formula	system	functional	bond length from W to F [Å]	bond length from W to oxo [Å]	bond length from W to water [Å]
aqueous [WOF4(H2O)] complex	singlet state, distorted octahedral geometry	B3LYP-D4/C-PCM with no outer waters	1.884	1.693	2.295